Computed values

NH₂/NH-terminated amorphous Si₃N₄ (4.3 NH₂/nm², 4.3 NH/nm²), H2 adsorbed on a full inhibitor layer of butanoic acid (bound by nPrCOOH + NH2* → C4H7O2* + NH3; 4.3 per nm²), 1.16 nm² cell | transition-state theory on r2SCAN+rVV10 (remark: this method missed its lab check on layers' densities and losses; one patch of a glass that a learned potential made; the slab has a lower form) | log10 of the prefactor of molecular desorption in s⁻¹ (250 °C): 12.7 | log10 of the rate constant of molecular desorption in s⁻¹ (150 °C): 12.8 | log10 of the rate constant of molecular desorption in s⁻¹ (250 °C): 12.8 | log10 of the rate constant of molecular desorption in s⁻¹ (350 °C): 12.8 | log10 of the rate constant of molecular desorption in s⁻¹ (450 °C): 12.7
methylated amorphous SiO₂ model of SiOCH (2.8 × 10¹⁴ Si-CH₃/cm², 1.4 × 10¹⁴ OH/cm²) following chemisorption by O-H* + MoO₂Br₂ → O-MoO₂Br* + HBr, H2 adsorbed, 1.45 nm² cell | transition-state theory on r2SCAN+rVV10 (remark: not checked against measurements; one patch of a glass that a learned potential made; the slab may have a lower form) | log10 of the prefactor of molecular desorption in s⁻¹ (250 °C): 12.3 | log10 of the rate constant of molecular desorption in s⁻¹ (150 °C): 12.8 | log10 of the rate constant of molecular desorption in s⁻¹ (250 °C): 12.7 | log10 of the rate constant of molecular desorption in s⁻¹ (350 °C): 12.6 | log10 of the rate constant of molecular desorption in s⁻¹ (450 °C): 12.6
TiN(111) with a full monolayer of O at the next-layer N lattice sites and 1/3 ML H bonded to O, H2 adsorbed, 0.93 nm² cell | transition-state theory on r2SCAN+rVV10 (remark: not checked against measurements) | log10 of the prefactor of molecular desorption in s⁻¹ (250 °C): 12.7 | log10 of the rate constant of molecular desorption in s⁻¹ (150 °C): 12.8 | log10 of the rate constant of molecular desorption in s⁻¹ (250 °C): 12.8 | log10 of the rate constant of molecular desorption in s⁻¹ (350 °C): 12.8 | log10 of the rate constant of molecular desorption in s⁻¹ (450 °C): 12.7